Computed values

We ran r2SCAN on FrLiCdPo2 (space group I-4m2, #119) and found that its electronic band gap at the r2SCAN level without SOC is 1.14 eV.
We ran r2SCAN on VRu3Si (space group Cmcm, #63) and found that its average net Bader charge per V atom is 1.24 e, its average net Bader charge per Ru atom is -0.59 e and its average net Bader charge per Si atom is 0.53 e.